crystal & space group & method & result & experimental value \\
\hline
antiperovskite La$_3$SnN & - & r²SCAN & density 6.83 g/cm³; cohesive energy 5.11 eV/atom; states at Fermi level 0.63 per eV per atom & - \\
4H-SiC & P63mc & r2SCAN+rVV10 & density 3.23 g/cm³; energy above competing phases -324 meV/atom; cohesive energy 6.59 eV/atom & density 3.2 g/cm³ (4-layer polytype, ceramic, sintered, mixed 4H/6H, powder with 1.69 wt% O); SiC (phase not stated): cohesive energy 6.15 eV per atom \\
Rb2CaSnF6 & R-3 & r²SCAN & density 3.93 g/cm³; energy above competing phases 83 meV/atom; cohesive energy 4.34 eV/atom & - \\
K$_4$Cd$_6$As$_5$ & I4/mmm, No. 139 & r²SCAN & density 4.88 g/cm³; energy above competing phases 55 meV/atom; cohesive energy 2.04 eV/atom; states at Fermi level 0.12 per eV per atom & - \\
MnInGaO$_4$ & R3m, No. 160 & r²SCAN & density 6.00 g/cm³; energy above competing phases 22 meV/atom; cohesive energy 4.78 eV/atom & - \\
KPbHS2 & Cm & r2SCAN+rVV10 & density 4.28 g/cm³; cohesive energy 3.29 eV/atom & - \\
(NO$_2$)H$_3$F$_4$ & R3, No. 146 & rev-vdW-DF2 & density 1.59 g/cm³; energy above competing phases 30 meV/atom & - \\
HfPb2 & P6222 & r²SCAN & density 13.31 g/cm³; energy above competing phases 120 meV/atom; cohesive energy 3.96 eV/atom; states at Fermi level 0.45 per eV per atom & - \\